Simulation summary

Co4 Mg1 O5 in I-4m2, #119 was studied in PET-OMat-S (machine-learned potential), where its elastic stiffness c44 equals 61.08 GPa.
NbO2 in C2/m was studied in DFT (PBE), where its density of electronic states g(E) within roughly 0.4 eV on either side of the Fermi level equals 0.309 states/eV per atom.
Ge2 O8 Si1 Zr1 in Imm2, #44 was studied in SevenNet-l3i5+D3(BJ) (machine-learned potential), where its formation energy from the elements equals -2.3 eV/atom.
PtSiCSn in R3m (on the lattice of PbSiCSn) was studied in rev-vdW-DF2, where its mean magnitude of the group velocity on the Fermi surface equals 5.946 10⁵ m/s.